compound  symmetry  case  method  remark  result  measured
rock-salt InP  Fm-3m  (110) surface, 5.8 Å film  GGA-PBEsol  -  surface energy 0.88 J/m2  InP (F-43m): surface energy 0.86 J/m² ((110) face, fracture surface energy)
TiMoAl6 (010)  C2/m, monoclinic  9.5 Å thick film  rev-vdW-DF2  -  density of states within about 0.2 eV of the Fermi level 0.549 states/eV per atom  -
Al5GaP3As3  P31m, trigonal  -  GFN1-xTB (tight binding)  -  bulk modulus 68 GPa  -
FeCo3PtNi3  P-4m2, tetragonal  copper substituting for cobalt (next to 4 Co, 4 Ni and 4 Pt), sublattice concentration 1/12  DFT-LDA  doubtful: it includes the strain energy of another functional's geometry  substitution energy 0.11 eV  -